Computed values

formula & symmetry & case & method & remark & E_f [eV] \\
\hline
CuGa2SiN4 & P-6m2 & neutral Si vacancy, 32-atom cell, from the pure elements & PET-MAD-S 1.6 (machine-learned potential) & - & 8.27 \\
Si2GeSn & P-4m2 & Si_Sn^× center, 32-atom cell, from the pure elements & r²SCAN+rVV10 & - & -0.31 \\
Ga2Al3P4As & Cm & Ga_P^× center (site 3 of 4), 30-atom cell, from the pure elements & r²SCAN & doubtful: it includes the strain energy of another functional's geometry & 4.03 \\
Li8PbO6 & R-3 & neutral Li vacancy (3-fold site), 30-atom cell, from the pure elements & vdW-DF-cx & - & 4.35 \\
SnSi3Ge4 & Cm & Si_Ge^× center (site 2 of 4), 32-atom cell, from the pure elements & GGA-PBE & doubtful & 0.03 \\
GeSi7 & Amm2 & V_Si^× center (site 1 of 5), 32-atom cell, Si-rich & GGA-PBE & doubtful & 3.18 \\
In2GaN3 & P3m1 & neutral Ga vacancy (site 1 of 2), 36-atom cell, from the pure elements & rSCAN & doubtful: it includes the strain energy of another functional's geometry & 6.66 \\
Si2CGe & P3m1 & Li_i^× center, 32-atom cell, from the pure elements & PBE+D3(BJ) & doubtful: it includes the strain energy of another functional's geometry & 0.82 \\
VW2N3 & P-6m2 & W_V^× center, 24-atom cell, from the pure elements & r²SCAN & doubtful: it includes the strain energy of another functional's geometry & 2.57 \\
ZnMn2Se4 & I4_1/amd & Mn_Zn^× center, 28-atom cell, from the pure elements & GGA-PBE & - & 0.54 \\
MnCoNi6 & P4/mmm & neutral N interstitial, 32-atom cell, from the pure elements & GGA-PBEsol & - & 0.32 \\
GaN & - & V_Ga^× center, 36-atom cell, Ga-rich & GGA-PBE & doubtful: it includes the strain energy of another functional's geometry & 7.41 \\